Compound; Symmetry; Case; Theory; Remark; E_f [eV]
Sc6ZrS8; Fm-3m; neutral Zr-on-Sc antisite, 30-atom cell, from the pure elements; r2SCAN+SOC; doubtful: it includes the strain energy of another functional's geometry; 1.03
cubic Ba₂TiTaO₆; No. 225; Va_Ba[0] center, 40-atom cell, from the pure elements; rev-vdW-DF2; doubtful: it includes the strain energy of another functional's geometry; 3.74
dhcp Al; P63/mmc; neutral Al vacancy (site 1 of 2), 36-atom cell, from the pure elements; WC; doubtful: it includes the strain energy of another functional's geometry; 0.66
triclinic ordered CuIn₀.₅Al₀.₅S₀.₅Se₁.₅; No. 1; Va_S[0] center, 40-atom cell, from the pure elements; r2SCAN+rVV10; doubtful: it includes the strain energy of another functional's geometry; 3.38